{"compound": "zinc selenide", "space_group": "P6_3/mmc", "method": "PBE+D3", "total energy per atom referenced to the zinc-blende (B3) structure [meV atom⁻¹]": 293.4}